Simulation summary

When a neutral Sn interstitial in Hf4SnC2As (space group P-6m2) (32-atom cell, from the pure elements) is calculated with r2SCAN, the E_form is 5.8 eV.

When H_i⁰ in Zr6AuBi2 (space group P31m, No. 157) (relative to the pure elements, supercell of 27 atoms) is calculated with PBEsol, the E_form is -0.7 eV.

When Vac_Rh⁰ in RhPdNi2Ge2 (space group P4mm, No. 99) (relative to the pure elements, supercell of 24 atoms) is calculated with SCAN+rVV10 (remark: doubtful: it includes the strain energy of another functional's geometry), the E_form is 1.3 eV.

We ran PET-OMat-S+D3(BJ) (machine-learned potential) on Zn_S⁰ in Zn4SSe2Te (space group I-4, No. 82) (relative to the pure elements, supercell of 32 atoms) and found that its E_form is 4.4 eV.

When Ti_Cu⁰ (site 2 of 2) in Ti5Cu3 (space group P4/mmm, No. 123) (copper-rich, 32 atoms/cell) is calculated with MS-B86bl (remark: doubtful: it includes the strain energy of another functional's geometry), the E_form is 1.0 eV.

We ran HSE06 on Se_Pb⁰ in PbCdSeTe (space group R3m, No. 160) (relative to the pure elements, supercell of 28 atoms) (remark: doubtful: it includes the strain energy of another functional's geometry) and found that its E_form is 2.1 eV.

We ran r2SCAN on S_Mg⁰ in MgTa2S4 (space group Imm2, No. 44) (relative to the pure elements, supercell of 35 atoms) and found that its E_form is 2.1 eV.

We ran BEEF-vdW on Zn_i⁰ in LaCo2Zn5 (space group Immm, No. 71) (relative to the pure elements, supercell of 32 atoms) (remark: doubtful: it includes the strain energy of another functional's geometry) and found that its E_form is 1.6 eV.

We ran WC on Vac_Nb⁰ in Y3NbO7 (space group C222_1, No. 20) (relative to the pure elements, supercell of 44 atoms) (remark: doubtful: it includes the strain energy of another functional's geometry) and found that its E_form is 15.9 eV.

We ran r2SCAN on Vac_Zr⁰ (site 1 of 2) in Zr2Ta2WC5 (space group Cm, No. 8) (relative to the pure elements, supercell of 30 atoms) and found that its E_form is 5.3 eV.

We ran rev-vdW-DF2 on W_Ta⁰ in TaNb2WSe8 (space group Pmm2, No. 25) (relative to the pure elements, supercell of 48 atoms) and found that its E_form is 0.8 eV.

When Au_Zr⁰ in MgZrAu6 (space group C2/m, No. 12) (relative to the pure elements, supercell of 32 atoms) is calculated with PET-OMAD-S (machine-learned potential), the E_form is 2.2 eV.